DFT results

crystal; symmetry; case; functional; mean screening shift of Al 2p3/2 [eV]
Na-Au-Al compound Na4Au3Al; R3m, #160; element: Al; DFT-r2SCAN; -0.30
Mn-Al compound MnAl4; I4/m, #87; -; DFT-r2SCAN; 0.05